Calculated properties

[SevenNet-0 (machine-learned potential)] Zn3InGaSe6 (R3): atomic volume = 25.7 Å³ per atom
[PET-OMat-S (machine-learned potential)] Ga4AlN2As3 (R3m): atomic volume = 18.3 Å³ per atom
[GGA-PBEsol] PbZn4Se2Te3 (C2/m), at 1.5 gigapascals: atomic volume = 22.2 Å³ per atom
[r²SCAN] CoNi5 (P-62m), biaxial ε∥ = -2%, (0001) plane: atomic volume = 10.3 Å³ per atom
[SCAN] In2AlPAs2 (P3m1), at 1.5 gigapascals: atomic volume = 24.9 Å³ per atom
[MACE-MPA-0 (machine-learned potential)] Pd5P (C2/m): atomic volume = 15.2 Å³ per atom
[r²SCAN] CuGaSi2O6 (R3), at 5 gigapascals: atomic volume = 8.7 Å³ per atom
[HSE06] Sr3Ga2As4 (C2/c), -0.8% biaxial strain in the (100) plane: atomic volume = 26.8 Å³ per atom
[AM05] AgZnAsO4 (I-4): atomic volume = 14.9 Å³ per atom
[GGA-PBEsol] K3MnCl5 (I4/mcm), no spin: atomic volume = 26.5 Å³ per atom
[HSE06] Pb3SnCd2Te6 (P3m1): atomic volume = 31.8 Å³ per atom
[HSE06] ordered Ba1.5Ca0.5HfO4 (P-3m1): atomic volume = 18.0 Å³ per atom